DFT results

1. clean (110)-oriented GaAs surface, C atom (bonded to 3 H and N; one of 2 alike) of intact adsorbed HNMe2, surface coverage 0.74 nm⁻²: HSE06 ΔSCF on r2SCAN+rVV10 geometries (remark: not checked against measurements) core-level C 1s binding-energy shift (relative to C bonded to 3 H and N in gaseous HNMe2) -0.27 eV